* low-density a-InGaZnO4 (ρ = 5.24 g/cm³), O atom (bonded to 1 In and 2 Ga; 3.12 Å from the defect) at an O vacancy (charge +2; the missing O was bonded to 2 In and 1 Ga; nearest metals In at 2.4 Å, Ga at 2.5 Å, In at 2.6 Å, Ga at 3.2 Å and In at 3.4 Å): HSE06 on r²SCAN geometries (remark: such values missed their lab check; a learned potential made the glass) ¹⁷O C_Q 5.64 MHz